[PET-MAD, in a cluster expansion on structures that the potential relaxed and DFT didn't] BiIn2Te3 (Immm), pair: Bi In: proportion of antisites at 1000 K predicted by a cluster expansion of machine learning interatomic potential energies = 66.7 %, energy of ordering from the cluster expansion of a machine-learned force field = 3 meV/atom
[r2SCAN meta-GGA] Sc2CoGe2 (C2/m), (001) surface: workfunction = 3.76 eV
[r2SCAN meta-GGA] Ca3Tl4 (R-3): volume = 28.7 Å3/atom
[r2SCAN meta-GGA] Hf2SnN MAX phase (P63/mmc): formation energy = -1.11 eV/atom